Calculated properties

formula & space group & theory & result & experiment \\
\hline
AgPdF$_{5}$ & Immm & HSE06 hybrid DFT & magnitude of the largest Ag magnetic moment within atomic spheres 0.35 μ_B & - \\
Zr$_{6}$InBi$_{2}$ & P$\bar{6}$2m & r2SCAN meta-GGA & ρλ along the worst axis 78.9 ×10⁻¹⁶ Ω m² & - \\
TlCu2HfBr8 & P-1 & r2SCAN+rVV10 & magnitude of the Cu spin magnetic moment with spin-orbit coupling 0.28 μ_B & - \\
alpha-antimony tetroxide & - & r2SCAN shifted to the HSE06 gap & n$_{∞}$ 2.14; ε$_{∞}$ 4.57; index of refraction n for 589 nm light 2.21; birefringence Δn at long wavelengths 0.104; optical birefringence at 589 nm 0.122; Abbe number 22 & refractive index = 2 (cervantite, at 589 nm) \\
Sr$_{2}$In$_{7}$Ge & P$\bar{4}$m2 & r2SCAN meta-GGA & energy width ΔE of the hyperbolic window 0.00 eV; mean ε2 over 800–2500 nm (interband only, no Drude term) 30 & - \\
U$_{2}$CoC$_{2}$H & Immm & r2SCAN meta-GGA & σ$_{abs}$/V for a small spherical nanoparticle in water at λ = 400–700 nm 13 μm²/μm³; σ$_{abs}$/V for a small spherical nanoparticle in water at λ = 700–1350 nm 5.9 μm²/μm³ & - \\
Tl$_{2}$FeF$_{5}$ & P4/mmm & r2SCAN+U & formation energy relative to the convex hull 17 meV per atom; theoretical density 6.11 g/cm3; E$_{form}$ (SOC) -2.256 eV per atom & - \\
C$_{30}$H$_{24}$O$_{4}$P$_{2}$ & P$\bar{1}$ & HSE06 hybrid DFT & calculated E$_{g}$ (direct) 4.86 eV; bandgap calculated with spin–orbit coupling (SOC) 4.81 eV & - \\